First-principles data

RPBE//r2SCAN+rVV10 gives the reaction C4H11OSi* + H2 → SiMe3(OMe) + H* at a full inhibitor layer of methoxytrimethylsilane (bound by SiMe3(OMe) → SiC4H11O* + ½ H2; 2.6 per nm²) on bare Mo(110) slab (1.54 nm² cell) (remark: r2SCAN+rVV10 missed its lab check on layers' densities and losses) a reaction energy from the separated reactants to the adsorbed products of -0.22 eV, a net reaction energy with reactants and products at infinite separation of -1.17 eV and a reaction energy for desorption of the gaseous product of -0.95 eV.

optB88-vdW//r2SCAN+rVV10 gives the reaction [C4H7O]* + Ru(tmm)(CO)3 → [C4H7O]Ru(tmm)(CO)2* + CO (Ru(tmm)(CO)3 = tricarbonyl(trimethylenemethane)ruthenium) at a full inhibitor layer of butanal (bound by butanal → C4H7O* + ½ H2; 3.8 per nm²), less one molecule per cell, on bare Ru(0001) slab (1.57 nm² cell) (remark: not checked against measurements; the separated products may be too high) a net reaction energy with reactants and products at infinite separation of 0.04 eV.